Calculated properties

compound; case; functional; remark; result
H-Si(111) surface with each top Si atom singly terminated; etch step (*Si)3Si• + CCl4(g) → (*Si)3SiCl + CCl3(g) (the dangling bond taking Cl from CCl4), 1.15 nm² slab model; HSE06-D3(BJ)//r2SCAN+rVV10; "this method missed its lab check on barriers; no saddle was found; semilocal DFT tends to lower or remove radicals' barriers; the barrier from the intact adsorbed state is unknown"; overall E_a (max. rise from any state to a later one, incl. desorption) 0.33 eV
α-cristobalite SiO2(101) with 4.9 NH2 per nm²; etch step (*O)3Si(NH2) + HF(g) + NH3(g) → (*O)2SiF(NH2) + *OH + NH3(g) (HF breaking the Si-O back bond, with NH3 as the proton's relay), 1.63 nm² slab model; HSE06-D3(BJ)//r2SCAN+rVV10 with a CCSD(T) cluster correction; "r2SCAN+rVV10 missed its lab check on barriers; a better way to the gas may need less; the surface is metastable, as it has a lower form"; overall E_a (max. rise from any state to a later one, incl. desorption) 1.25 eV
outward diffusion of N at the stepped Mo(321) surface; 1.8 N atoms/nm², from its most stable site 2.15 to 4.3 Å deep to that up to 2.15 Å deep; RPBE on rescaled rev-vdW-DF2 geometries; -; ZPE-uncorrected overall barrier 0.85 eV